First-principles data

With HSE06 ΔSCF on r2SCAN geometries, we obtain for Mg on Hf's site next to Ti on Hf's site in monoclinic HfO2 in P21/c (charge 0, atom: O with 1 O at 1.49 Å, 1 Mg at 2.05 Å and 1 Hf at 2.19 Å, 2.0 Å from the defect) (remark: such values missed their lab check) an O 1s binding energy shift with respect to the corresponding site in the pristine bulk of 2.25 eV and an O 1s core-level binding energy shift relative to the average over O sites in the perfect crystal of 1.99 eV. Calculations on a nearest-neighbor Sb_{Si}–O_{i} pair in zinc-blende Si0.5Ge0.5 in F-43m (an ordered alloy, charge -1, atom: O with 2 Si at 1.75 to 1.76 Å, part of the defect) with r2SCAN ΔSCF (remark: such values missed their lab check; one k-point can split like atoms by about 0.3 eV) yield an O 1s core-level shift with respect to the oxygen interstitial in the 0 charge state of -1.00 eV, an initial-state contribution to the O 1s core-level shift relative to interstitial O in charge state 0 of -0.63 eV and a final-state contribution to the O 1s core-level shift relative to interstitial O in charge state 0 of -0.37 eV. With r2SCAN ΔSCF, we obtain for an O atom (neighbours Zn at 2.01 Å (which has 4 O), In at 2.07 Å (4 O), In at 2.23 Å (6 O), In at 2.30 Å (6 O); 3.77 Å from the defect) at an O vacancy holding one H (charge -1; as H on metal; the missing O was bonded to 2 In and 1 Ga; nearest metals Ga at 1.6 Å, In at 1.6 Å, In at 2.8 Å, Ga at 3.2 Å and Zn at 3.5 Å) in amorphous indium gallium zinc oxide with an atomic ratio of In:Ga:Zn = 2:1:2 (remark: not checked against measurements; a learned potential made the glass; it may ionize in a larger cell; metals trap two of the electrons, and in HSE06 such forms are almost never as stable as charge +1; without the cell's charged background, about 0.2 eV higher per unit of positive charge) an O 1s XPS binding energy shift vs. the mean over O atoms in the defect-free film of 0.32 eV. Calculations on an O atom (neighbours Zn at 1.93 Å (which has 4 O), Zn at 1.95 Å (4 O), Zn at 2.17 Å (4 O), In at 2.20 Å (5 O); 2.61 Å from the defect) at an O vacancy (charge +2; the missing O was bonded to 1 In and 3 Zn; nearest metals In at 1.9 Å, Zn at 2.2 Å, Zn at 2.6 Å, Zn at 3.0 Å and Zn at 3.3 Å) in amorphous ternary oxide containing indium and zinc in a mole ratio of 1 to 1 with LAK ΔSCF on r2SCAN geometries (remark: not checked against measurements; a learned potential made the glass; includes a lasting rearrangement of the glass; without the cell's charged background, about 0.2 eV higher per unit of positive charge) yield an O 1s XPS binding energy shift vs. the mean over O atoms in the defect-free film of 0.18 eV. Calculations on an O atom (neighbours Ga at 1.94 Å (which has 4 O), Zn at 2.06 Å (4 O), In at 2.20 Å (5 O), In at 2.40 Å (5 O); 2.63 Å from the defect) at an O vacancy (charge +2; the missing O was bonded to 3 In; nearest metals In at 2.2 Å, In at 2.5 Å, In at 3.1 Å, Ga at 3.5 Å and In at 3.5 Å) in amorphous In-Ga-Zn oxide (In:Ga:Zn = 3:1:1) with HSE06 ΔSCF on r2SCAN geometries (remark: not checked against measurements; a learned potential made the glass; without the cell's charged background, about 0.2 eV higher per unit of positive charge) yield an O 1s XPS binding energy shift vs. the mean over O atoms in the defect-free film of 0.65 eV. With LAK ΔSCF on r2SCAN geometries, we obtain for an O atom (neighbours Ga at 1.83 Å (which has 4 O), Ga at 1.93 Å (5 O), Ga at 1.97 Å (4 O); 3.03 Å from the defect) at an O vacancy (charge 0; the missing O was bonded to 3 Ga; nearest metals Ga at 1.4 Å, Ga at 1.7 Å, Ga at 2.3 Å, Ga at 3.3 Å and Ga at 3.4 Å) in amorphous Ga2O3 (remark: not checked against measurements; a learned potential made the glass; includes a lasting rearrangement of the glass) an O 1s XPS binding energy shift vs. the mean over O atoms in the defect-free film of -0.54 eV. With r2SCAN ΔSCF, we obtain for an O atom (of a hydroxyl; neighbours Ga at 1.88 Å (which has 4 O), In at 2.12 Å (6 O); H at 0.994 Å; 0.99 Å from the defect) at interstitial H (charge +1; as a hydroxyl; nearest metals Ga at 2.5 Å, In at 2.7 Å, In at 2.7 Å, Ga at 2.8 Å and In at 3.1 Å) in amorphous ternary oxide containing indium and gallium in a mole ratio of 1 to 1 (remark: a learned potential made the glass; without the cell's charged background, about 0.2 eV higher per unit of positive charge) an O 1s XPS binding energy shift vs. the mean over O atoms in the defect-free film of 0.92 eV. Calculations on an O atom (bonded to 1 Ga at 1.94 Å, 2 In at 2.20 to 2.24 Å and 1 Hf at 2.37 Å; 4.3 Å from the defect's centre; 1.1 Å into the amorphous In3GaZn2O8 from the interface) at an O vacancy (charge +2; 0.5 Å into the amorphous In3GaZn2O8 from the interface) in a stack of amorphous In3GaZn2O8 with an amorphous HfO2 overlayer with r2SCAN ΔSCF on HSE06 geometries (remark: atoms' shifts narrowly missed their lab check; one small model of the interface; includes a wider rearrangement of the stack) yield an O 1s binding energy shift relative to the average inside the defect-free amorphous In3GaZn2O8 of 0.71 eV.